Calculated properties

According to r2SCAN meta-GGA, an O atom (bonded to 2 Ga and 1 Zn; 3.18 Å from the defect) at an O vacancy (charge 0; the missing O was bonded to 2 Ga and 1 Zn; nearest metals Ga at 1.5 Å, Ga at 1.7 Å, Zn at 2.6 Å, Zn at 3.2 Å and Ga at 3.6 Å) in amorphous Ga-Zn oxide (Ga:Zn = 2:1) (remark: such values missed their lab check; a learned potential made the glass; the sign means little, as η is near 1) has a ¹⁷O quadrupole coupling constant (C_Q) of 4.84 MHz and an electric field gradient asymmetry parameter of 0.97.
At the LAK on r2SCAN geometries level, an O atom (bonded to 2 In; to 3 In without the defect; 1.92 Å from the defect) at an O vacancy with one H 3.6 Å away (charge -1; as H on metal; the missing O was bonded to 3 In; the metals nearest to the vacant site are Ga at 1.7 Å, In at 1.7 Å, In at 2.3 Å, In at 3.1 Å and In at 3.1 Å) in amorphous mixed oxide of indium, gallium and zinc in the atomic proportions 3:1:1 (remark: such values missed their lab check; a learned potential made the glass; it may ionize in a larger cell; metals trap two of the electrons, and in HSE06 such forms are almost never as stable as charge +1) shows a ¹⁷O quadrupole coupling constant (C_Q) of 4.45 MHz.